Calculated properties

Formula & Symmetry & System & Functional & Calculated bandgap energy [eV] \\
\hline
TaCo2Al5 (100) & I4/mmm & thickness t = 7.8 Å & DFT-HSE06 & 0.00 \\